formula; space group; method; formation energy referenced to the I4mm phases of Cs2InCl5 and Cs2InBr5 [meV per atom]
InCs2Br4Cl; I4mm, #107; HSE; 0.521